Calculated properties

Calculations on an O atom (in C7H7O; bonded to C, and to Si of the surface) of reacted benzaldehyde (turned into C7H7O (with H from the slab, on Si)) on hydrogen-passivated Si₀.₅Ge₀.₅(100)-2×1 surface (one H on each dimer atom) (surface coverage 0.82 nm⁻²) with r2SCAN+rVV10 (remark: one random arrangement of the alloy; other products may be lower) yield a bond length O-C of 1.42 Å, a bond length O-Si (to the surface) of 1.65 Å and a height above the adsorbate-free surface's top heavy atom of 1.5 Å.